When a recoiling N atom in gallium mononitride (GaN) [P6_3mc, No. 186] (WZ, PKA coordinated by 4 Ga, 192 atoms, 0 K, [0.11 0.08 -0.19 -1] recoil, 10° to a PKA→bonded neighbor vector, impact parameter b = 0.3 Å for Ga 1.9 Å downrange) is calculated with r²SCAN molecular dynamics, the farthest excursion of the struck atom (after a recoil of 32.6 eV) is 4.40 Å and the farthest excursion of the struck atom (after a recoil of 35.7 eV) is 4.59 Å.